## parallel-plate capacitor of wurtzite-type Al0.67Sc0.33N(0001) with both Mo(110) plates grounded, 8 cation planes thick, ordered alloy with zigzag chains of the rarer cation, bcc Mo strained to fit the film, abrupt single-domain model, with Sc in place of all the outermost cations at its top interface, polarized toward the top interface, planes counted from the interface that the polarization points away from
r²SCAN+rVV10 results
remark: not checked against measurements
average atoms-in-molecules (AIM) charge per cation in cation layer 1: 2.18 e
average atoms-in-molecules (AIM) charge per cation in cation layer 2: 2.22 e
average atoms-in-molecules (AIM) charge per cation in cation layer 3: 2.22 e
average atoms-in-molecules (AIM) charge per cation in cation layer 4: 2.22 e
average atoms-in-molecules (AIM) charge per cation in cation layer 5: 2.22 e
average atoms-in-molecules (AIM) charge per cation in cation layer 6: 2.22 e

## Pca2_1 ZrO2(001) ferroelectric capacitor with Co-terminated CoSi2(001) electrodes under short-circuit boundary conditions, 8 cation planes thick, fluorite-type CoSi2 strained to fit the film, abrupt single-domain model, polarization counted from cubic fluorite, polarized from bottom to top, with one O moved from the film's outermost layer into the electrode at the bottom interface, one per 53 Å², neutral cell, planes counted from the interface that the polarization points away from
r²SCAN+rVV10 results
remark: not checked against measurements
average atoms-in-molecules (AIM) charge per cation in cation layer 1: 2.53 e
average atoms-in-molecules (AIM) charge per cation in cation layer 2: 2.67 e
average atoms-in-molecules (AIM) charge per cation in cation layer 3: 2.67 e
average atoms-in-molecules (AIM) charge per cation in cation layer 4: 2.67 e
average atoms-in-molecules (AIM) charge per cation in cation layer 5: 2.68 e
average atoms-in-molecules (AIM) charge per cation in cation layer 6: 2.68 e

## (001)-oriented polar orthorhombic Hf0.5Zr0.5O2 (space group Pca2_1) between short-circuited (110)-oriented tungsten electrodes, 8 cation planes thick, ordered alloy, bcc W strained to fit the film, abrupt single-domain model, polarization counted from cubic fluorite, polarized from bottom to top, one added O atom between cation planes 7 and 8 from the bottom, one per 79 Å², neutral cell, planes counted from the interface the polarization points away from
r²SCAN+rVV10 results
remark: not checked against measurements
average atoms-in-molecules (AIM) charge per cation in cation layer 1: 2.45 e
average atoms-in-molecules (AIM) charge per cation in cation layer 2: 2.67 e
average atoms-in-molecules (AIM) charge per cation in cation layer 3: 2.67 e
average atoms-in-molecules (AIM) charge per cation in cation layer 4: 2.67 e
average atoms-in-molecules (AIM) charge per cation in cation layer 5: 2.67 e
average atoms-in-molecules (AIM) charge per cation in cation layer 6: 2.67 e

## parallel-plate capacitor of wurtzite-type Al0.75Y0.25N(0001) with both Ni(111) plates grounded, abrupt-interface single-domain slab with 8 cation planes, minority cations forming ordered zigzag chains, film lattice imposed in plane on fcc Ni, polarization directed toward higher plane numbers
r²SCAN+rVV10 results
remark: not checked against measurements
average atoms-in-molecules (AIM) charge per cation in cation layer 1: 2.27 e
average atoms-in-molecules (AIM) charge per cation in cation layer 2: 2.28 e
average atoms-in-molecules (AIM) charge per cation in cation layer 3: 2.28 e
average atoms-in-molecules (AIM) charge per cation in cation layer 4: 2.28 e
average atoms-in-molecules (AIM) charge per cation in cation layer 5: 2.28 e
average atoms-in-molecules (AIM) charge per cation in cation layer 6: 2.28 e

## a shorted capacitor of polar (Pca21) Hf0.5Zr0.5O2 (001) between Ti-ended TiN(111) electrodes, 8 cation planes thick, ordered alloy, rock-salt TiN strained to fit the film, abrupt single-domain model, polarization counted from cubic fluorite, with Pt in place of the metal of the electrode's first plane at its top interface, polarized toward the top interface, planes counted from the interface that the polarization points away from
r²SCAN+rVV10 results
remark: not checked against measurements; an electrode reconstructed
average atoms-in-molecules (AIM) charge per cation in cation layer 1: 2.26 e
average atoms-in-molecules (AIM) charge per cation in cation layer 2: 2.66 e
average atoms-in-molecules (AIM) charge per cation in cation layer 3: 2.66 e
average atoms-in-molecules (AIM) charge per cation in cation layer 4: 2.67 e
average atoms-in-molecules (AIM) charge per cation in cation layer 5: 2.67 e
average atoms-in-molecules (AIM) charge per cation in cation layer 6: 2.67 e

## ferroelectric orthorhombic (Pca2_1) Hf0.5Zr0.5O2(111) sandwiched between short-circuited Pt(111) electrodes, 6 cation planes thick, ordered alloy, fcc Pt strained to fit the film, abrupt single-domain model, polarization counted from cubic fluorite, with W in place of all the outermost cations and 1 O added for each outermost cation at its top interface, polarized away from the top interface, planes counted from the interface that the polarization points away from
r²SCAN+rVV10 results
remark: not checked against measurements; an electrode reconstructed; the film became distorted at an interface
average atoms-in-molecules (AIM) charge per cation in cation layer 1: 2.69 e
average atoms-in-molecules (AIM) charge per cation in cation layer 2: 2.67 e
average atoms-in-molecules (AIM) charge per cation in cation layer 3: 2.67 e
average atoms-in-molecules (AIM) charge per cation in cation layer 4: 2.67 e
average atoms-in-molecules (AIM) charge per cation in cation layer 5: 2.67 e
average atoms-in-molecules (AIM) charge per cation in cation layer 6: 2.58 e

## (001)-oriented polar orthorhombic HfO2 (space group Pca2_1) between short-circuited (0001)-oriented zirconium electrodes, 8 cation planes thick, hcp Zr strained to fit the film, abrupt single-domain model, polarization counted from cubic fluorite, planes counted from the interface that the polarization points away from
r²SCAN+rVV10 results
remark: not checked against measurements; the electrode is strained by up to 7.1%; an electrode reconstructed
average atoms-in-molecules (AIM) charge per cation in cation layer 1: 2.18 e
average atoms-in-molecules (AIM) charge per cation in cation layer 2: 2.65 e
average atoms-in-molecules (AIM) charge per cation in cation layer 3: 2.66 e
average atoms-in-molecules (AIM) charge per cation in cation layer 4: 2.66 e
average atoms-in-molecules (AIM) charge per cation in cation layer 5: 2.66 e
average atoms-in-molecules (AIM) charge per cation in cation layer 6: 2.66 e

## a shorted capacitor of polar (Pca21) ZrO2 (001) between Mo(110) electrodes, 8 cation planes thick, bcc Mo strained to fit the film, abrupt single-domain model, polarization counted from cubic fluorite, with 1/2 F added for each outermost cation at its top interface, polarized toward the top interface, planes counted from the interface that the polarization points away from
r²SCAN+rVV10 results
remark: not checked against measurements
average atoms-in-molecules (AIM) charge per cation in cation layer 1: 2.45 e
average atoms-in-molecules (AIM) charge per cation in cation layer 2: 2.68 e
average atoms-in-molecules (AIM) charge per cation in cation layer 3: 2.68 e
average atoms-in-molecules (AIM) charge per cation in cation layer 4: 2.68 e
average atoms-in-molecules (AIM) charge per cation in cation layer 5: 2.68 e
average atoms-in-molecules (AIM) charge per cation in cation layer 6: 2.68 e

## a shorted capacitor of tetragonal (P4mm) PbZr0.5Ti0.5O3 (001) between Au(001) electrodes, 17 cation planes thick, ending in (Zr,Ti)O2, ordered alloy, fcc Au strained to fit the film, abrupt single-domain model, planes counted from the interface that the polarization points away from
r²SCAN+rVV10 results
remark: not checked against measurements
average atoms-in-molecules (AIM) charge per cation in cation layer 1: 2.41 e
average atoms-in-molecules (AIM) charge per cation in cation layer 2: 1.42 e
average atoms-in-molecules (AIM) charge per cation in cation layer 3: 2.47 e
average atoms-in-molecules (AIM) charge per cation in cation layer 4: 1.40 e
average atoms-in-molecules (AIM) charge per cation in cation layer 5: 2.47 e
average atoms-in-molecules (AIM) charge per cation in cation layer 6: 1.40 e

## parallel-plate capacitor of wurtzite-type Al0.86B0.14N(0001) with both Ir(111) plates grounded, abrupt-interface single-domain slab with 8 cation planes, minority cations forming ordered zigzag chains, film lattice imposed in plane on fcc Ir, polarization directed toward higher plane numbers
r²SCAN+rVV10 results
remark: not checked against measurements
average atoms-in-molecules (AIM) charge per cation in cation layer 1: 2.36 e
average atoms-in-molecules (AIM) charge per cation in cation layer 2: 2.36 e
average atoms-in-molecules (AIM) charge per cation in cation layer 3: 2.36 e
average atoms-in-molecules (AIM) charge per cation in cation layer 4: 2.36 e
average atoms-in-molecules (AIM) charge per cation in cation layer 5: 2.36 e
average atoms-in-molecules (AIM) charge per cation in cation layer 6: 2.36 e

## a shorted capacitor of polar (Pca21) Hf0.5Zr0.5O2 (001) between Si-ended CoSi2(001) electrodes, 8 cation planes thick, ordered alloy, fluorite-type CoSi2 strained to fit the film, abrupt single-domain model, polarization counted from cubic fluorite, with 1/2 O removed for each outermost cation at its top interface, polarized away from the top interface, planes counted from the interface that the polarization points away from
r²SCAN+rVV10 results
remark: not checked against measurements; the electrode is strained by up to 5.1%
average atoms-in-molecules (AIM) charge per cation in cation layer 1: 2.43 e
average atoms-in-molecules (AIM) charge per cation in cation layer 2: 2.67 e
average atoms-in-molecules (AIM) charge per cation in cation layer 3: 2.67 e
average atoms-in-molecules (AIM) charge per cation in cation layer 4: 2.67 e
average atoms-in-molecules (AIM) charge per cation in cation layer 5: 2.67 e
average atoms-in-molecules (AIM) charge per cation in cation layer 6: 2.67 e